First-principles data

1. Nb4O5 [P42/nmc], Mg substituting for Nb, 1 in 16: DFT-PBEsol electronic density of states near the Fermi level (within about 0.4 eV) 0.331 states/eV per atom
2. HfZr₂N₃ [P6̄m2, #187], neutral nitrogen vacancy (V_{N}) (site 3 of 3), 48 atoms/cell: HISS electronic density of states near the Fermi level (within about 0.4 eV) 0.212 states/eV per atom
3. InGa₆P₇ [Imm2, #44], neutral phosphorus vacancy (V_{P}) (site 4 of 4), 28 atoms/cell: DFT-r2SCAN mean outward displacement of first-shell atoms from the defect site -0.188 Å, maximum atomic displacement in the host lattice 0.474 Å
4. ZrAg₄, film with its surfaces parallel to the (110) planes, ≈14-Å-thick layer, film plane {210} in the underlying cubic frame, outermost Ag exchanged for Au: DFT-r2SCAN electronic density of states near the Fermi level (within about 0.2 eV) 0.389 states/eV per atom